| Compound | Space group | System | experiment | Functional | Remark | Result |
|---|---|---|---|---|---|---|
| Sc6Co3NiZn2 | I4mm | - | - | PET-OMat-S (machine-learned potential) | - | incompressibility 93 GPa |
| BaAgAuSiSe4 | C2 | - | - | PBEsol | - | enthalpy of formation -0.74 eV atom⁻¹ |
| GaTaO4 | Cmmm | - | - | LDA | - | theoretical minimum direct energy gap 1.972 eV |
| CsLiTeO4 | F-43m | - | - | r2SCAN+D4 | - | theoretical minimum direct energy gap 3.685 eV |
| PdAu2Zn2 | R-3m | at p = 1.5 GPa | - | PBEsol | - | atomic volume 15.0 Å^3/atom |
| Mg2ZrO4 | Imma | - | - | HSE06 | - | theoretical minimum direct energy gap 5.519 eV |
| Sc2TaNbO8 | P-1 | - | - | SevenNet-0+D3(BJ) (machine-learned potential) | doubtful: the cell and its end members may not have kept one structure | mixing energy relative to ScTaO4 and ScNbO4 in the P21/c structure -0.512 meV/atom |
| NaLiCdO2 | P3m1 | (11-20) in-plane biaxial strain of +3% | - | AM05 | - | atomic volume 13.2 Å^3/atom |
| GaAlAsBi | R3m | - | - | LAK | - | theoretical electronic band gap 0.00 eV |
| FePd2Cu | P4/mmm | uniaxially strained by +0.75% along [001] | - | optPBE-vdW | - | net magnetic moment μ 0.87 Bohr magnetons per atom |
| MgSe | Cmc21 | - | MgSe (zinc blende, F-43m): band gap 4.05 eV (300 K) | r2SCAN+D3(BJ) | - | theoretical electronic band gap 3.35 eV |
| In5As4Sb | R3m | - | - | HSE06 | - | theoretical electronic band gap 0.00 eV |